Calculated properties

r2SCAN+rVV10 on rescaled rev-vdW-DF2 geometries run on inward hopping of F atoms at the stepped (211) facet of Rh, the most weakly bound atom of an adsorbed layer of 5.6 F atoms/nm² (4 per cell), with the others left on the surface, from its most stable site on the surface to that up to 2.15 Å deep (remark: not checked against measurements; the slab may have a lower magnetic state; the saddle leads to a state with a displaced host atom) finished: energy barrier for the entire pathway, neglecting zero-point vibrational energy = 4.35 eV
BEEF-vdW on rescaled rev-vdW-DF2 geometries run on sulfur outdiffusion at the ruthenium (10-11) surface, 1.5 S atoms/nm², from its most stable site 2.15 to 4.3 Å deep to that on the surface (remark: not checked against measurements; a host atom moved far off its site; the saddle leads to a state with a displaced host atom) finished: energy barrier for the entire pathway, neglecting zero-point vibrational energy = 0.30 eV
BEEF-vdW on rescaled rev-vdW-DF2 geometries run on N migration (outward) at IrSi(011) (Si termination), axes b < a < c, the most weakly bound atom of an adsorbed layer of 5.1 N atoms/nm² (4 per cell), with the others left on the surface, from its most stable site up to 2.15 Å deep to that on the surface (remark: not checked against measurements; the layer reconstructs the surface, and other reconstructions may be lower; a whole plane shifted sideways, so it may depend on the slab's size; metastable, as a structure with another adatom moved lies lower; the saddle leads to a state with another adatom moved) finished: energy barrier for the entire pathway, neglecting zero-point vibrational energy = 1.38 eV
rev-vdW-DF2 run on hydrogen ingress at the (111) face of molybdenum, the most weakly bound atom of an adsorbed layer of 15.5 H atoms/nm² (8 per cell), with the others left on the surface, from its most stable site on the surface to that up to 2.15 Å deep (remark: not checked against measurements; a lower route may have been missed) finished: energy barrier for the entire pathway, neglecting zero-point vibrational energy = 0.89 eV
rev-vdW-DF2 run on outward diffusion of H at the Si/Ti-terminated C54-TiSi2(131) surface, axes a < b < c, the most weakly bound atom of an adsorbed layer of 9.5 H atoms/nm² (7 per cell), with the others left on the surface, from its most stable site 2.15 to 4.3 Å deep to that up to 2.15 Å deep (remark: not checked against measurements) finished: energy barrier for the entire pathway, neglecting zero-point vibrational energy = 0.47 eV, ZPE correction to the activation energy = -0.02 eV, prefactor of the rate constant at 300 °C = 9.1e+12 s⁻¹
rev-vdW-DF2 run on hydrogen ingress at the (111) face of palladium, the most weakly bound atom of an adsorbed layer of 10.1 H atoms/nm² (6 per cell), with the others left on the surface, from its most stable site on the surface to that up to 2.15 Å deep (remark: not checked against measurements) finished: energy barrier for the entire pathway, neglecting zero-point vibrational energy = 0.45 eV, ZPE correction to the activation energy = 0.01 eV, prefactor of the rate constant at 300 °C = 9.1e+12 s⁻¹
HSE06-D3(BJ)//r2SCAN+rVV10 run on hydroxylated α-Al2O3(0001), with 15.3 bridging OH per nm², reaction O-H* + TiCl4 → O-TiCl3* + HCl (first ligand exchange), 1.37 nm² cell (remark: r2SCAN+rVV10 missed its lab check on barriers; the path ends above the lowest product, and the step's own rise may be far lower) finished: overall barrier height, largest energy difference between any state and a later, higher one, counting desorption = 1.21 eV
RPBE on rescaled rev-vdW-DF2 geometries run on outward diffusion of O at the stepped Ir(211) surface, the most weakly bound atom of an adsorbed layer of 15.1 O atoms/nm² (11 per cell), with the others left on the surface, from its most stable site up to 2.15 Å deep to that on the surface (remark: not checked against measurements) finished: energy barrier for the entire pathway, neglecting zero-point vibrational energy = 2.40 eV
HSE06-D3(BJ)//r2SCAN+rVV10 with a CCSD(T) cluster correction run on α-cristobalite SiO2(101) with a single-silanol density of 4.9 nm⁻², reaction O-SiHCl2* + H2O2 → O-SiCl2(OH)* + H2O (oxidant's insertion; following O-H* + SiHCl3 → O-SiHCl2* + HCl; the grafted Si is bonded to one O of the surface), 1.63 nm² cell (remark: not checked against measurements; a lower path may exist) finished: largest energy rise from any state to any later state along the reaction coordinate, including product desorption = 1.23 eV
RPBE//r2SCAN+rVV10 run on hydroxylated monoclinic HfO2(-111), with 2.3 terminal OH and 2.3 bridging OH per nm², reaction O-H* + W(NtBu)2(NMe2)2 → O-W(NtBu)2(NMe2)* + HNMe2 (first ligand exchange), 1.31 nm² cell (remark: r2SCAN+rVV10 missed its lab check on barriers; a lower path may exist; the path ends above the lowest product, and the step's own rise may be far lower) finished: overall barrier height, largest energy difference between any state and a later, higher one, counting desorption = 2.17 eV
rev-vdW-DF2//r2SCAN+rVV10 run on LaF3(0001) surface, ligand transfer F* + HI → I* + HF, which hands I to a top La atom (originally bonded to 9 F), 1.33 nm² cell (remark: r2SCAN+rVV10 missed its lab check on barriers; a higher saddle may lie on the way; a lower path may exist; a more strongly bound state lies off this path; other bonds change too; the saddle may be that of another motion) finished: maximum energy climb along the path through desorption, from any state to a later one = 0.46 eV
RPBE//r2SCAN+rVV10 run on ZrO2(-111) (monoclinic, fluorinated surface, 18.0 F/nm²), ligand transfer F* + CCl4 → Cl* + CFCl3, which hands Cl to a top Zr atom (originally bonded to 5 F and 3 O), 1.33 nm² cell (remark: r2SCAN+rVV10 missed its lab check on barriers; other bonds change too; the product has a lower form; the saddle may be that of another motion; the starting site has a lower form; the surface is metastable, as it has a lower form) finished: maximum energy climb along the path through desorption, from any state to a later one = 1.63 eV